DFT results

MnAl (space group P4/mmm, No. 123), (110)-oriented surface, d_slab = 11.6 Å; PET-OMat-S (machine-learned potential); surface energy 1.82 J m⁻²
TaNbC₂ (space group P-6m2, No. 187), (11-20)-oriented surface, d_slab = 7.6 Å; PBE (remark: doubtful: it includes the strain energy of another functional's geometry); surface energy 2.50 J m⁻²
fcc Pd, (111)-oriented surface, d_slab = 13.4 Å; LDA (VWN) (remark: doubtful: it includes the strain energy of another functional's geometry); surface energy 1.91 J m⁻²; vs lab value: Pd (fcc, Fm-3m): mean surface energy 2.1 J/m²
Ta2NbGe6 (space group C222), (001) surface, 20.4 Å film; PBE; surface energy 1.74 J m⁻²